Calculated properties

When a (010)-oriented surface of CsCNSe (Pnma) (6.3 Å film) is calculated with WC, the IP is 5.21 eV.
We ran r²SCAN+D3(BJ) on a 2D slab of PtS₂ (R3̄m) (1 layer) and found that its IP is 6.64 eV.
We ran rVV10 on a 2D slab of MgTe (R3̄m) (3 layers) and found that its IP is 5.64 eV.
We ran HSE on a (110)-oriented surface of InSnI₃ (C2/m) (17.2 Å film) and found that its IP is 5.86 eV.
When a (001)-oriented surface of Li₃Ba₂NbN₄ (C2/c) (9.6 Å film) is calculated with r²SCAN+SOC, the IP is 3.09 eV.
When the (100) surface of Ba2SbSnP (P21/m) (7.4 Å film) is calculated with DFT-LDA, the IP is 2.99 eV.
When neutral antisite Sc on the Bi sublattice in a sheet of ScBiTe₃ (35-atom cell) is calculated with WC (remark: doubtful), the IP is 5.96 eV.
When a 2D slab of HfZr₂S₃Se₃ is calculated with DFT-LDA, the IP is 6.04 eV.
We ran HISS+SOC on a (010)-oriented surface of SrLaAuSTe₂ (Cmcm) (21.6 Å film) and found that its IP is 4.06 eV.
We ran r²SCAN on a (110)-oriented surface of Cs₂PdS₂ (Cmc2₁) (10.6 Å film) and found that its IP is 2.13 eV.
We ran vdW-DF3-opt1 on a (001)-oriented surface of BaSiSe₃ (C2/m) (21.3 Å film) and found that its IP is 5.11 eV.
We ran HSEsol on a thin (110)-oriented layer of GaN (about 8 Å thick) and found that its IP is 5.09 eV.